Calculated properties

We ran rev-vdW-DF2 on AlI adsorbed on Al-terminated NiAl(100) and found that its shortest bond from adsorbate Al to surface Al is 2.67 Å and its d_Al–I of the adsorbed species is 2.52 Å.

When Al(C2H5)3 adsorbed on Al-terminated RuAl(100) precovered with 1.9 chd per nm² (1.61 nm² cell, chd: 1,3-cyclohexadiene) is calculated with rev-vdW-DF2, the shortest bond from adsorbate Al to surface Al is 2.60 Å, the shortest Al-Ru distance (adsorbate Al, surface Ru) is 2.72 Å, the shortest C-Al distance (adsorbate C, surface Al) is 2.23 Å, the longest intra-adsorbate Al-C bond length is 2.18 Å and the longest C-C bond length in the adsorbate is 1.54 Å.